thermal ALD of Al3Ti on Al-terminated Al3Ti(110) using TiBr4 and then Al(C2H5)3, doses: 10 Pa for 2 s then 100 Pa for 10 s, with 5 s purges
functional: a mean-field microkinetic model on rev-vdW-DF2 (worse than guessing on published processes)
remark: this model missed its lab check; saturation is unsure, as dense layers rebuild the surface; no growth of Al3Ti, with solid TiC favoured; that may be false, as this functional puts deposition too far uphill; not yet steady
net growth per cycle (GPC) of Al at 100 °C: -0.011 atoms/nm²
net growth per cycle (GPC) of Ti at 100 °C: 0.0089 atoms/nm²

monoclinic HfO2 [P21/c], interstitial Ru, net spin 1 μB at charge +3 and 2 μB at charge +2
functional: DFT-r2SCAN
remark: a lower electronic state was found; the spin is unsure; such barriers missed their lab check, and real ones can be far lower
Marcus-theory energy barrier to electron capture, initial charge +3: 0.55 eV